{"compound": "ilmenite-type O₃TiZn", "system": "Y_Ti center, sublattice concentration 1/8", "method": "PBEsol", "substitution energy [eV]": 2.05}
{"compound": "Ni₃Si₈Ti", "space_group": "C2/m", "system": "As_Si center (site 2 of 4), sublattice concentration 1/24", "method": "HSE06", "substitution energy [eV]": 0.83}
{"compound": "ordered W₀.₂₅Mo₀.₇₅S₀.₅Te₁.₅", "space_group": "P3m1", "system": "Bi_Te center (site 5 of 6), sublattice concentration 1/18", "method": "MS1", "remark": "doubtful: it includes the strain energy of another functional's geometry", "substitution energy [eV]": 1.14}
{"compound": "B₃ReU", "space_group": "P6₃/mmc", "system": "Sr_U center, sublattice concentration 1/6", "method": "r²SCAN+SOC", "remark": "doubtful: it includes the strain energy of another functional's geometry", "substitution energy [eV]": 3.65}
{"compound": "CdPb₄Te₅", "space_group": "C2/m", "system": "Bi_Pb center (site 2 of 2), sublattice concentration 1/12", "method": "SCAN+rVV10", "remark": "doubtful: it includes the strain energy of another functional's geometry", "substitution energy [eV]": 0.94}
{"compound": "Fe₂S₂Tl", "space_group": "I4/mmm", "system": "Mn_Fe center, sublattice concentration 1/10", "method": "HSE06", "substitution energy [eV]": 0.28}
{"compound": "SSiTe", "space_group": "P1̄", "system": "Sb_Si center, sublattice concentration 1/12", "method": "vdW-DF-cx", "remark": "doubtful: it includes the strain energy of another functional's geometry", "substitution energy [eV]": 1.32}
{"compound": "rock-salt GaTe", "space_group": "Fm3̄m", "system": "Si_Ga center, sublattice concentration 1/27", "method": "vdW-DF3-opt2", "substitution energy [eV]": 0.87}
{"compound": "Heusler Co2MnGa", "space_group": "Fm-3m", "system": "Pt substituting for Co, 1 in 16", "method": "TM", "remark": "doubtful: it includes the strain energy of another functional's geometry", "substitution energy [eV]": -0.46}
{"compound": "Sb2AsS2", "space_group": "C2/m", "system": "Ru substituting for Sb (3-fold site), 1 in 12", "method": "rVV10", "substitution energy [eV]": 1.69}
{"compound": "Al₄CoFe₂", "space_group": "I4/mmm", "system": "Sn_Al center, sublattice concentration 1/16", "method": "PBEsol", "substitution energy [eV]": 0.85}
{"compound": "Au₃CuSn₄", "space_group": "P3̄m1", "system": "Bi_Sn center (site 1 of 4), sublattice concentration 1/24", "method": "LDA", "remark": "doubtful: it includes the strain energy of another functional's geometry", "substitution energy [eV]": 0.44}
{"compound": "N₂TeZr₂", "space_group": "P3̄m1", "system": "Nb_Zr center, sublattice concentration 1/12", "method": "r²SCAN+SOC", "remark": "doubtful: it includes the strain energy of another functional's geometry", "substitution energy [eV]": 2.14}
{"compound": "Cu₃PSe₄", "space_group": "Pmn2₁", "system": "Co_Cu center (site 2 of 2), sublattice concentration 1/12", "method": "r²SCAN", "substitution energy [eV]": 0.41}
{"compound": "Au₉Ti", "space_group": "C2/m", "system": "In_Au center (site 2 of 5), sublattice concentration 1/27", "method": "GAM", "remark": "doubtful: it includes the strain energy of another functional's geometry", "substitution energy [eV]": -0.51}
{"compound": "CuGaZr", "space_group": "F4̄3m", "system": "Sc_Zr center, sublattice concentration 1/8", "method": "r²SCAN+SOC", "remark": "doubtful: it includes the strain energy of another functional's geometry", "substitution energy [eV]": 0.30}
{"compound": "L12 Au₃Cu", "system": "Sc_Au center, sublattice concentration 1/24", "method": "PBEsol", "substitution energy [eV]": -1.92}
{"compound": "Hf₃S₈Sr₂", "space_group": "C2/m", "system": "Se_S center (site 2 of 3), sublattice concentration 1/16", "method": "OFR2", "remark": "doubtful: it includes the strain energy of another functional's geometry", "substitution energy [eV]": 0.44}
{"compound": "AlBaPdSr", "space_group": "R3m", "system": "Zn_Al center, sublattice concentration 1/7", "method": "r²SCAN+rVV10", "substitution energy [eV]": 0.06}
{"compound": "Ba2Au3Si", "space_group": "Pmm2", "system": "Zn substituting for Au (next to 2 Si), 1 in 12", "method": "r²SCAN+rVV10+SOC", "remark": "doubtful: it includes the strain energy of another functional's geometry", "substitution energy [eV]": 0.61}
{"compound": "chalcopyrite AgInSe₂", "space_group": "I4̄2d", "system": "Co_In center, sublattice concentration 1/8", "method": "SevenNet-l3i5 (machine-learned potential)", "substitution energy [eV]": 1.77}
{"compound": "Mo₃Se₃Te₅V", "space_group": "P3m1", "system": "Ga_Mo center (site 2 of 3), sublattice concentration 1/9", "method": "rVV10", "substitution energy [eV]": 2.39}
{"compound": "As₄Zr₇", "space_group": "P1̄", "system": "Bi_As center (site 4 of 4), sublattice concentration 1/16", "method": "PBEsol", "substitution energy [eV]": 2.17}
{"compound": "Cs₂PdSeTe", "space_group": "Cm", "system": "Br_Te center, sublattice concentration 1/7", "method": "r²SCAN", "substitution energy [eV]": -0.30}
{"compound": "CuSb₂Ti₅", "space_group": "C2/c", "system": "Zn_Cu center, sublattice concentration 1/4", "method": "r²SCAN+rVV10", "substitution energy [eV]": -0.47}
{"compound": "Cd2P3I", "space_group": "C2/c", "system": "Te substituting for I, 1 in 6", "method": "PET-MAD-S 1.6+D3(BJ) (machine-learned potential)", "substitution energy [eV]": 0.93}
{"compound": "Ge₂InYb₂", "space_group": "P4/mbm", "system": "Cd_In center, sublattice concentration 1/6", "method": "r²SCAN", "substitution energy [eV]": 0.17}
{"compound": "Br₂Cs₂I₄Ta", "space_group": "C2/m", "system": "Ba_Cs center, sublattice concentration 1/8", "method": "WC", "remark": "doubtful: it includes the strain energy of another functional's geometry", "substitution energy [eV]": -0.60}
{"compound": "HfPd₂Te₆", "space_group": "P3̄m1", "system": "Sn_Pd center, sublattice concentration 1/8", "method": "TM", "remark": "doubtful: it includes the strain energy of another functional's geometry", "substitution energy [eV]": 0.39}
{"compound": "Ga₂NTi₃", "space_group": "P4₁32", "system": "S_N center, sublattice concentration 1/4", "method": "r²SCAN", "remark": "doubtful", "substitution energy [eV]": 0.76}
{"compound": "CaIn₂Te₄", "space_group": "Cccm", "system": "Br_Te center (site 2 of 2), sublattice concentration 1/16", "method": "PBEsol", "substitution energy [eV]": -0.48}
{"compound": "S₃Sn₂Tl₂", "space_group": "C2/c", "system": "Ga_Sn center, sublattice concentration 1/8", "method": "HSE06", "remark": "doubtful: it includes the strain energy of another functional's geometry", "substitution energy [eV]": 0.79}